* bare CoSi$_2$(111) slab whose topmost trilayer is Si–Co–Si, C atom (bonded to 3 H and N; one of 6 alike) of intact adsorbed ZrCp(NMe2)3, coverage = 0.91/nm2: r²SCAN ΔSCF on r²SCAN+rVV10 geometries (remark: its lab check passed, but had no case like this) core-level C 1s binding energy (from the Fermi level, calibrated to one measured line) 285.38 eV